Computed values

[diffusion Monte Carlo on cohesion (with LDA's fixed nodes, against r²SCAN+rVV10)] Ca5 H1 P3 (P63/mcm): DMC correction to E_coh = -0.39 eV/atom
[r2SCAN] Au5 Ge1 Pd6(011) surface (Immm): γ_surf = 1.30 J m⁻²
[r2SCAN] GeSeS (I212121): modulus of rigidity = 15 GPa, E-modulus = 36 GPa
[r2SCAN] In1 Mo3 Se3 (P63/m): ρ_calc = 6.67 g cm⁻³, E_compound − E_competing phases = -4 meV atom⁻¹, E_coh = 4.36 eV/atom
[HSE06] Be2 Mg1 Se3 (Cc): calculated lowest direct bandgap = 3.86 eV, calculated energy gap including spin-orbit interaction = 3.43 eV
[r2SCAN] Co3 Cu1 Y4 (Pmm2): ΔH_f = -0.09 eV/atom
[r2SCAN] Be1 Cu2 S4 Sn1 (I-42m): incompressibility = 82 GPa
[r2SCAN] As1 In1 O3 (R3m): incompressibility = 89 GPa
[the RPA on formation and cohesion (on r²SCAN's orbitals)] Chevrel phase CaMo6S8: cohesive energy E_coh from ACFDT-RPA = 5.07 eV/atom, formation energy E_f at the RPA level = -0.974 eV/atom
[r2SCAN] Li8 O6 Ti1 (P63cm): modulus of rigidity = 53 GPa, E-modulus = 129 GPa
[the relaxation of a second structure type (r²SCAN)] Ge1 Pd1 Pt1 (P4/nmm): change in DFT band gap on going to the half-Heusler structure = 0.00 eV, volumetric change ΔV/V on adopting the C1_b (half-Heusler) structure = 3.6 %
[r2SCAN] D022 VPt3: ρ_calc = 17.92 g cm⁻³, E_compound − E_competing phases = -17 meV atom⁻¹, E_coh = 5.95 eV/atom, DOS at E_F = 0.72 per eV per atom
[r²SCAN+U] Ni1 O3 Si1 (C2/c): maximum local moment m_max = 1.73 μB, volume magnetization μ_0M = 0.00 T, energetic preference for ferromagnetism over the lowest-lying alternative ordering = -1 meV per magnetic atom
[r2SCAN] Hf6 Zn7(10-14) surface (R-3m): work function φ = 3.88 eV
[r2SCAN] Ag4Hg3Sn2Se9 (P1): ion-clamped dielectric constant (r²SCAN) = 9.30
[r²SCAN+rVV10] Al2 In1 Sb3 (Cc): modulus of rigidity = 29 GPa, E-modulus = 73 GPa
[r2SCAN] TaGe (Pnma), (001) surface: γ_surf = 1.13 J m⁻²
[HSE06] As2 Mg1 (Pna21): calculated lowest direct bandgap = 2.01 eV
[DFT (HSE06)] Mg4 O5 V1 (I4/mmm), start: HSE06: bandgap of the HSE06 calculation used as input to G0W0 = 2.54 eV
[r2SCAN] Cs2LiTlF6 (Fm-3m): atomic volume = 16.8 Å³/atom
[HSE06] Na2 Te2 (P63/mmc): calculated E_gap = 1.00 eV
[r2SCAN] double perovskite Sr2InOsO6: magnetic moment per atom = 0.00 μB per atom
[r2SCAN] Ge1 Ir1 O4(100) surface (Cmmm): γ_surf = 1.22 J m⁻²
[r2SCAN] N1 O1 Ti3(131) surface (C2/m): γ_surf = 1.55 J m⁻²